{"compound": "Be2GaTi3 intermetallic", "space_group": "P-3m1", "method": "PBE", "remark": "doubtful: it includes the strain energy of another functional's geometry", "ΔH_mix relative to BeTi (Pm-3m) and GaTi (Pm-3m) [meV atom⁻¹]": 8.417}